Calculated properties

[HSE06@PBE] tetragonal Ga3P2As in I-4m2, #119: calculated minimum vertical band gap = 2.168 eV
[WC] (001)-oriented orthorhombic TiWAl surface in Fmm2, #42, 14.0 Å thick layer: electron work function = 4.3 eV
[HSE06@PBE] (010)-oriented orthorhombic InAl2P2As surface in Imm2, #44, 12.0 Å thick layer: calculated E_g = 1.4 eV
[DFT (PBEsol)] YSc2N3 in Immm, (010) surface, 4.7 Å film: CBM depth below vacuum = 2.7 eV
[PET-OMat-S (machine-learned potential)] (11-20)-oriented rhombohedral GaAl4As3Sb2 surface in R3m, #160, 6.2 Å thick layer: specific surface energy = 0.6 J/m²
[rVV10] monoclinic In2GaSc2AlN6 in Cm, #8 (remark: doubtful: it includes the strain energy of another functional's geometry): ΔE_mix vs. P31m In2GaAl3N6 and P31m In2GaSc3N6 = -4.706 meV atom⁻¹
[MACE-MPA-0 (machine-learned potential)] triclinic Al3InGa4Sb8 in P1, #1: B_0 = 49 GPa
[DFT (PBE)] tetragonal MgTaNbO6 in P4_2nm, #102, neutral niobium on the tantalum site (Nb_Ta), 36-atom simulation cell (remark: doubtful: the cells may differ in a second way, such as a distortion that only some of them made, so their differences needn't come from the stated change): max. displacement of host atoms = 0.188 angstrom
[DFT (PBE)] orthorhombic Rb2Bi3 in Fmmm, #69, neutral bismuth vacancy (V_Bi) (6-fold site), 30-atom simulation cell: mean outward relaxation of the nearest neighbours around the defect = 0.687 angstrom, max. displacement of host atoms = 1.606 angstrom
[DFT (PBE)] tetragonal Al2SbP in P-4m2, #115, neutral phosphorus vacancy (V_P), 32-atom simulation cell: mean outward relaxation of the nearest neighbours around the defect = -0.252 angstrom, max. displacement of host atoms = 0.507 angstrom
[DFT (PBEsol)] (110)-oriented orthorhombic Si2N2O surface in Cmc2_1, #36, 18.8 Å thick layer: CBM depth below vacuum = 3.0 eV
[PBE+D3(BJ)] trigonal ZrTe2 in P-3m1, #164, neutral zirconium self-interstitial (Zr_i), +1% biaxial strain in the (0001) plane, 27-atom supercell: electronic density of states near the Fermi level (within about 0.4 eV) = 0.409 states/eV per atom
[DFT (PBEsol)] monoclinic TiSi3O8 in P2/m, #10, neutral silicon vacancy (V_Si) (site 1 of 2), 48-atom simulation cell: mean outward relaxation of the nearest neighbours around the defect = 0.138 angstrom, max. displacement of host atoms = 0.171 angstrom
[WC] Mn2SbBi in P-6m2: electronic density of states near the Fermi level (within about 0.2 eV) = 0.512 states/eV per atom, average v_F = 5.194 10⁵ m/s, near-E_F spin polarization = -0.23 %, highest spin magnetic moment among all atomic sites = 3.622 Bohr magnetons
[DFT (PBEsol)] Li2Pd7Pt5Cd2 in I-42m: formation energy from the elements = -0.3 eV atom⁻¹
[DFT (PBE)] vacancy-ordered double perovskite Rb2SnBr6: mass per unit volume = 3.835 g/cm3, mean nearest-neighbor separation = 2.927 angstrom, cell parameter a = 11.00 angstrom, average Br nearest-neighbor distance = 2.651 angstrom; vs measured: a = 10.6 Å (J1_1 (K2PtCl6 type), diffraction)